SrSnTeO6 in P312, at 300 K
functional: r²SCAN
κ-weighted median phonon group velocity for transport along the least conductive direction: 1.6 km/s
median lifetime of heat-carrying phonons along the direction of lowest thermal conductivity: 15 ps

MgN₂Sn in Pna2₁
functional: r²SCAN
remark: signs depend on the cell's orientation
NLO coefficient d31: -2.85 pm/V
NLO coefficient d33: -1.74 pm/V
NLO coefficient d32: -0.71 pm/V

SrGe(PO4)2 in C2/m, holes
functional: r2SCAN with spin–orbit coupling
thermoelectric power at 900 K and a carrier density of 1e+18 cm⁻³: 787 uV/K
thermoelectric power at 900 K and a carrier density of 1e+19 cm⁻³: 588 uV/K
thermoelectric power at 900 K and a carrier density of 1e+20 cm⁻³: 390 uV/K
thermoelectric power at 900 K and a carrier density of 1e+21 cm⁻³: 194 uV/K

AgO₆PtSr₃ in R3̄c
functional: r²SCAN
first moment of the normalized phonon density of states: 267 cm⁻¹
Debye temperature from the mean phonon frequency: 511 K
max. phononic bandgap width: 118 cm⁻¹
zero-point vibrational energy: 49.6 meV atom⁻¹
cv at 298 K: 0.351 J/g·K